Calculated properties

crystal; symmetry; functional; enthalpy of formation [eV atom⁻¹]; experiment
orthorhombic Nb₂O₅; Pbam, No. 55; BLYP; -2.8; Nb2O5 (phase not stated): formation enthalpy -1900 kJ/mol (298 K)